Calculated properties

HSE06 on r2SCAN geometries predicts that an O atom (bonded to 3 In; 3.17 Å from the defect) at an O vacancy (charge +2; the missing O was bonded to 3 In and 1 Zn; nearest metals In at 2.1 Å, Zn at 2.2 Å, In at 2.4 Å, In at 2.9 Å and Ga at 3.0 Å) in amorphous InGaZnO4 (remark: such values missed their lab check; a learned potential made the glass) has an electric quadrupole coupling constant C_Q of the O-17 nucleus of 6.05 MHz.